formula; space group; method; isomer shift of ¹²¹Sb [mm/s]
SbBr3; Pnma; r2SCAN+rVV10, calibrated; -6.02
Cs3Sb2Br9; P-3m1; r2SCAN+rVV10, calibrated; -8.65